Computed values

Crystal	Space group	Functional	Result
Cs8AmO6	R-3	r2SCAN+rVV10	DOS effective mass m_d* of the conduction band 0.62 m₀; effective density of states at the conduction band edge at 300 K 1.2e+19 per cm³; energy distance to the next-lowest conduction band with the same spin orientation 0.32 eV; hole eff. mass 11 m₀; hole DOS effective mass 7.1 m₀; effective density of states in the valence band at 300 K 4.7e+20 per cm³
C22H16Cd2N6O8	P-1	r2SCAN+rVV10	DOS effective mass m_d* of the conduction band 7.4 m₀; effective density of states at the conduction band edge at 300 K 5e+20 per cm³; energy separation between the two lowest conduction bands 0.10 eV; hole eff. mass 7.7 m₀; hole DOS effective mass 7.6 m₀; effective density of states in the valence band at 300 K 5.2e+20 per cm³
CsNaZnBr4	P21/m	r2SCAN+rVV10	DOS effective mass m_d* of the conduction band 0.37 m₀; effective density of states at the conduction band edge at 300 K 5.6e+18 per cm³; energy separation between the two lowest conduction bands 1.06 eV; hole eff. mass 1.8 m₀; hole DOS effective mass 3.4 m₀; effective density of states in the valence band at 300 K 1.6e+20 per cm³
Cs4CaSn3Cl12	Im-3m	r2SCAN+rVV10	DOS effective mass m_d* of the conduction band 1.4 m₀; effective density of states at the conduction band edge at 300 K 4.3e+19 per cm³; energy separation between the two lowest conduction bands 0.00 eV; hole eff. mass 0.26 m₀; hole DOS effective mass 0.25 m₀; effective density of states in the valence band at 300 K 3.1e+18 per cm³